Computed values

Within PBEsol ΔSCF on r2SCAN+rVV10 geometries, a Si atom (in a molecule with no bond to the surface; bonded to H and 3 N) of intact adsorbed SiH(NMe2)3 on Si₃N₄(0001) (β phase, NH₂: 6.0 nm⁻², NH: 6.0 nm⁻²) (coverage = 0.67/nm2) (remark: its lab check passed, but had no case like this) is found to have a Si 2p3/2 binding energy (referenced to the vacuum level of the adsorbate-free surface, calibrated to one measured line) of 105.63 eV and a ΔBE(Si 2p3/2) vs. the substrate peak of 1.08 eV. A surface Si atom (bonded to 4 O, and to Cl of the adsorbate; 1.1 Å below the adsorbate-free surface's top heavy atom) beside intact adsorbed HfCp2Cl2 on dehydrated a-SiO₂ (strained, exposed Si sites, 1.4 free OH nm⁻²) (coverage = 0.69/nm2) was studied in r2SCAN ΔSCF on r2SCAN+rVV10 geometries (remark: its lab check passed, but had no case like this; one small patch, and a learned potential made the glass; the surface is metastable, as it has a lower form), where its Si 2p3/2 binding energy (referenced to the vacuum level of the adsorbate-free surface, calibrated to one measured line) equals 109.10 eV, its ΔBE(Si 2p3/2) vs. the substrate peak equals 0.29 eV, its initial-state Si 2p3/2 chemical shift referenced to the substrate signal equals 0.78 eV and its final-state component of the Si 2p3/2 CLS (referenced to the substrate line) equals -0.49 eV. Within PBEsol ΔSCF on r2SCAN+rVV10 geometries, a surface Si atom (bonded to Si and 2 Ge, and to Ga of the adsorbate; level with the adsorbate-free surface's top heavy atom) beside the adsorbed product of the step Si-H* + GaMe3 → Si-GaMe2* + CH4 on H-terminated Si₀.₅Ge₀.₅(100)-(2×1) (one H per dimer atom) (coverage = 0.82/nm2) (remark: its lab check passed, but had no case like this; one random arrangement of the alloy; the product may have lower forms) is found to have a Si 2p3/2 binding energy (referenced to the vacuum level of the adsorbate-free surface, calibrated to one measured line) of 103.91 eV and a ΔBE(Si 2p3/2) vs. the substrate peak of -0.17 eV. Within PBEsol ΔSCF on r2SCAN+rVV10 geometries, a surface Si atom (bonded to 2 Si, and to O of the adsorbate; 0.3 Å above the adsorbate-free surface's top heavy atom) beside intact adsorbed acetic acid on clean Si(111)(2×2), adatom–rest-atom model (coverage = 0.65/nm2) (remark: the real surface's full reconstruction is left out; at best metastable, as a reacted form is lower; a bond of the surface opens) is found to have a Si 2p3/2 binding energy (referenced to the vacuum level of the adsorbate-free surface, calibrated to one measured line) of 104.75 eV and a ΔBE(Si 2p3/2) vs. the substrate peak of 0.52 eV. A Si atom (in Cl4Si2; bonded to 2 Cl and Si, and to O of the surface; one of 2 alike) of reacted Si2Cl6 (split into Cl4Si2 (on O) and 2 × Cl (on Hf)) on bare monoclinic HfO2(001) (coverage 0.95 per nm²) was studied in r2SCAN ΔSCF on r2SCAN+rVV10 geometries (remark: its lab check passed, but had no case like this; the surface is metastable, as it has a lower form; other products may be lower), where its Si 2p3/2 binding energy (referenced to the vacuum level of the adsorbate-free surface, calibrated to one measured line) equals 107.12 eV.